| Crystal | System | Functional | Remark | Solute binding energy relative to a substitutional site in bulk Mo, negative if bound [eV] |
|---|---|---|---|---|
| Nb at the Σ5 (001) twist grain boundary in bcc Mo | substituting on the most open Mo site, one solute atom per 0.99 nm² | r²SCAN | this method missed its lab check | -0.15 |